First-principles data

Q: What does evGW0@r2SCAN give for CuAl₂AsSe₂ [I4̄m2]?
A: The computed largest eigenvalue gap in the neighborhood of the Fermi level is 1.409 eV and the computed HOMO-LUMO energy gap ΔE_HL is 1.409 eV.

Task: estimate the HSE06 hybrid DFT result for the (110) face of La₂Pd₂O₅ [P4₂/m] (9.4 Å film).
Answer: surface energy per unit area 1.16 J m-2

Task: estimate the HSE06 hybrid DFT result for the (0001) face of MnCo₃ [R3̄m] (15.8 Å film) (remark: doubtful).
Answer: E_vac − E_F 4.85 eV

Task: estimate the r2SCAN meta-GGA result for Sr substituting for Ba in BaCaPtAl [R3m] (1 in 7).
Answer: lattice parameter a 4.351 angstrom, c lattice constant 24.50 angstrom, average of the 6 shortest interatomic distances from the doping site 3.320 angstrom and relative change in mean atomic volume -0.913 %

Task: estimate the r2SCAN meta-GGA result for ordered SrIn₁.₅Ga₀.₅O₄ [R3̄m] (remark: doubtful).
Answer: hole conductivity effective mass (directional harmonic mean) 1.951 m_e

Q: What does r2SCAN meta-GGA give for Sb substituting for Ca in a sheet of CaFAt (1 in 8)?
A: The total magnetization of the cell is 1 Bohr magnetons and the maximum atom-resolved spin moment is 0.560 Bohr magnetons.

Task: estimate the r2SCAN meta-GGA result for the Li_Mg defect (site 2 of 2) in ordered Mg₀.₇₅Zn₀.₂₅O [C2/c] (1 in 12).
Answer: lattice parameter a 10.33 angstrom, lattice parameter b 5.935 angstrom, c lattice constant 5.177 angstrom, average of the 6 shortest interatomic distances from the doping site 2.152 angstrom and relative change in mean atomic volume -0.728 %

Q: What does HISS give for the (112̄0) face of V₃PO₇ [R3m] (4.0 Å film)?
A: The VBM depth below vacuum is 5.14 eV.

Task: estimate the HSE06 hybrid DFT result for a neutral Nb vacancy (site 1 of 2) in Nb3MoN4 [P-6m2] (32-atom cell, from the pure elements) (remark: doubtful: it includes the strain energy of another functional's geometry).
Answer: energy of formation 3.00 eV

Q: What does DFT (PBEsol) give for YMnVSi₂ [I4̄m2] (remark: doubtful; without LO-TO splitting)?
A: The highest Γ-point phonon frequency is 418 cm⁻¹.

Task: estimate the r2SCAN meta-GGA result for the (010) face of TaNb₂Mo₃ [Cmm2] (11.4 Å film).
Answer: E_vac − E_F 4.57 eV

Task: estimate the DD-RSH-CAM result for the Ti_Mg defect in magnesium dicarbide [P4₂/mnm] (1 in 16) (remark: doubtful).
Answer: computed largest eigenvalue gap in the neighborhood of the Fermi level 2.303 eV

Task: estimate the r2SCAN+D3(BJ)+SOC result for the (112̄0) face of RbBS₂ [R3̄c] (7.9 Å film) (remark: doubtful: it includes the strain energy of another functional's geometry).
Answer: surface energy per unit area 0.30 J m-2

Q: What does rev-vdW-DF2 give for Cr3MnGa2 [P4mm]?
A: The average DOS within approximately ±0.4 eV of the Fermi level is 0.806 states/eV per atom.

Q: What does revTPSS give for the neutral Se_Po defect (site 2 of 2) in Cs₃PoSe [P6̄] (30-atom cell)?
A: The computed largest eigenvalue gap in the neighborhood of the Fermi level is 1.272 eV and the computed HOMO-LUMO energy gap ΔE_HL is 1.272 eV.

Q: What does DFT (PBEsol) give for Sc₂IrPt [Cmmm]?
A: The average DOS within approximately ±0.4 eV of the Fermi level is 0.530 states/eV per atom.

Task: estimate the DFT (PBEsol) result for NbCo₂Ni [R3̄m].
Answer: atomic volume 11.7 Å3/atom

Task: estimate the MACE-MPA-0 (machine-learned potential) result for the Ge_Fe defect in hcp elemental iron [P6₃/mmc] (1 in 36).
Answer: energy of substitution 0.20 eV

In experiments on CaF2 (Fm-3m), the surface energy is 0.45 J/m² (experimental).
Q: What does r2SCAN meta-GGA give for the (311) face of calcium difluoride [Fm3̄m] (6.5 Å film)?
A: The surface energy per unit area is 1.02 J m-2.

Q: What does PBEsol+D3 give for BaCaMg4Bi4 [Cmmm]?
A: The average DOS within approximately ±0.4 eV of the Fermi level is 0.113 states/eV per atom.

Task: estimate the HSE06 hybrid DFT result for the (110) face of SrSbS₂I [P2₁/m] (16.8 Å film).
Answer: E_vac − E_CBM 3.74 eV

Task: estimate the HSE06 hybrid DFT result for LiLuTe₂ [P3̄m1].
Answer: electron band mass 0.47 m_e

Task: estimate the DFT-LDA result for Zr3TiN [C2/m].
Answer: computed energy band gap 0.00 eV

Task: estimate the WC result for the (0001) face of ZrCu₃ [P6₃/mmc] (10.4 Å film).
Answer: average DOS within approximately ±0.2 eV of the Fermi level 0.767 states/eV per atom